DFT results

## trigonal Ga$_2$TaTi$_3$C$_2$(11$\bar{2}$0) surface (space group No. 156), 7.6 Å thick
DFT-r2SCAN results
work function: 3.27 eV

## AgPt$_5$Mg$_6$, (001) surface slab, approximately 14 Å in thickness, {101}-oriented with respect to the parent tetragonal axes
DFT-HSE06 results
density of states within about 0.2 eV of the Fermi level: 0.233 states/eV per atom

## Ga$_4$In$_2$Te$_3$S$_3$, isolated sheet
DFT-PBEsol results
calculated widest gap near the Fermi level: 1.334 eV
calculated gap between filled and empty levels: 1.334 eV

## tetragonal AlIn$_2$N$_3$(100) surface (space group No. 119), 5.1 Å thick
HSE12 results
calculated smallest direct gap: 1.752 eV

## orthorhombic Al$_8$CuRu$_3$(010) surface (space group No. 71), 8.3 Å thick
DFT-HSE06 results
calculated band gap: 0.00 eV

## tetragonal LaMg$_8$(110) surface (space group No. 139), 6.8 Å thick
r²SCAN+SOC results
work function: 3.44 eV

## trigonal LN, selenium substitutional on lithium (Se$_{Li}$), 1 out of 8
DFT-HSE06 results
remark: doubtful: it includes the strain energy of another functional's geometry
substitution energy: 8.06 eV

## Rb2CuTaS4 (space group Fddd), (100) surface, 5.5 Å film
DFT-PBEsol results
calculated band gap: 0.85 eV

## tetragonal Pd$_3$La$_2$Ca (space group No. 123)
DFT-HSE06 results
density of states within about 0.4 eV of the Fermi level: 0.511 states/eV per atom

## tetragonal Zn$_3$Pd$_2$Ti (space group No. 99), silver substitutional on zinc (Ag$_{Zn}$) (next to 5 Pd, 1 Ti and 8 Zn), 1 out of 12
mBEEF results
density of states within about 0.4 eV of the Fermi level: 0.463 states/eV per atom
spin polarisation near the Fermi level: 9.22 %
net spin moment of the cell: 3.089 μB
largest spin moment on one atom: 0.679 μB

## rhombohedral Fe$_2$LaSi(11$\bar{2}$0) surface (space group No. 166), 8.1 Å thick
DFT-HSE06 results
density of states within about 0.2 eV of the Fermi level: 0.486 states/eV per atom
spin polarisation near the Fermi level: -36.23 %
largest spin moment on one atom: 2.966 μB

## hexagonal Zr$_2$N$_2$Se(10$\bar{1}$1) surface (space group No. 194), 6.1 Å thick
DFT-r2SCAN results
electron affinity: 4.84 eV

## InRhO3 (space group Pnma), (100) surface, 8.1 Å film
DFT-HSE06 results
calculated smallest direct gap: 1.859 eV

## trigonal PdLi$_2$Br$_6$ (space group No. 162), neutral lithium on the bromine site (Li$_{Br}$), 27-atom cell, μ$_i$ = μ$_i$(pure element)
HSE06+D3(BJ) results
remark: doubtful: it includes the strain energy of another functional's geometry
defect formation energy: -1.64 eV

## hexagonal Nb$_2$Ta$_3$N$_5$ (space group No. 187), neutral nitrogen monovacancy (V$_{N}$) (next to 3 Nb and 3 Ta), 40-atom cell, μ$_i$ = μ$_i$(pure element)
DFT-PBEsol results
defect formation energy: 4.93 eV

## cubic NbBaO$_3$, antimony substitutional on niobium (Sb$_{Nb}$), 1 out of 7
DFT-r2SCAN results
density of states within about 0.4 eV of the Fermi level: 0.222 states/eV per atom